Crystal & Space group & Case & Theory & Remark & Maximum zone-center phonon frequency (no LO-TO splitting) [cm-1] \\
\hline
trigonal IrLiTe2 & #164 & +6.75% shear strain between [11-20] and [1-100] & DFT-LDA & without LO-TO splitting & 341 \\
cubic CuCsFr2F6 & #225 & - & r²SCAN & without LO-TO splitting & 493 \\
monoclinic BiCu2In & #6 & at 8 GPa & GGA-PBEsol & without LO-TO splitting & 223 \\
orthorhombic Ni5Co & #65 & on the lattice of CoCu5 & EAM (force field) & without LO-TO splitting & 278 \\
MgCd5Te6 & C222 & +1.5% shear strain between [010] and [001] & HSE & without LO-TO splitting & 247 \\
Bi2S3 & P-421c & - & GGA-PBEsol & without LO-TO splitting & 304 \\
hexagonal Zn2Sc & #191 & -3% biaxial strain in the (0001) plane, other dimensions held & DFT-LDA & without LO-TO splitting & 294 \\
W2IrPt & P4/mmm & - & r²SCAN & without LO-TO splitting & 186 \\